When interstitial Mn in diamond cubic Si (Fd-3m) (charge 0, spin 3/2, about C3v symmetry) is calculated with DD-PBE0 on HSE06 geometries, the sum of Mn atomic spin populations is 3.10 electrons and the sum of Si atomic spin populations is -0.10 electrons.

We ran r2SCAN on HSE06 geometries on the Mn(Si) defect in β-Si3N4 (charge state -1, S = 2, approximately Cs symmetry) and found that its sum of Mn atomic spin populations is 3.56 electrons, its sum of N atomic spin populations is 0.32 electrons and its sum of Si atomic spin populations is 0.13 electrons.